DFT results

compound & space group & case & functional & result \\
\hline
LiMnSe₂ & I4₁/amd, tetragonal & - & r²SCAN & magnetic moment 1.00 μ_B/atom \\
ClErS & Pmmn, orthorhombic & - & r²SCAN+rVV10 & static relative permittivity 10.1 \\
L12 Pt₃Sc & - & - & phonons alone in r²SCAN, at 300 K & electron λ_mfp (300 K, r2SCAN) 8.8 nm \\
AgCa₂Cl₂P & P6₃/mmc, hexagonal & - & HSE & calculated band gap Eg 1.70 eV \\
B₂CsO₆Ta & P6̄2m, hexagonal & - & r²SCAN, of the electrons alone, at long wavelengths & optical index n 1.810; linear birefringence 0.050 \\
Li3(N3)Cl2 & C2/m & - & r²SCAN, of the electrons alone & optical index n 1.652; linear birefringence 0.231 \\
CsKO & P4/nmm, tetragonal & element: Cs & PET-MAD, harmonic (on a structure that the potential relaxed and DFT didn't) & lowest zone-center optical phonon frequency (MLIP, imaginary shown as negative) 58 cm-1; highest Γ-point phonon frequency without LO-TO splitting (machine-learning potential) 281 cm-1; lowest phonon frequency at cell-doubling wavevectors from a machine-learning potential (negative if imaginary) -34 cm-1; MLIP minimum phonon frequency ω_min (negative if imaginary, otherwise 0) -34 cm-1; highest phonon wavenumber calculated with a machine-learning force field 363 cm-1 \\
KO₂Sc & R3̄m, rhombohedral & temperature: 300 & Boltzmann equation in r²SCAN & r2SCAN direction-averaged lattice thermal conductivity κL at 300 K 9.9 W m⁻¹ K⁻¹ \\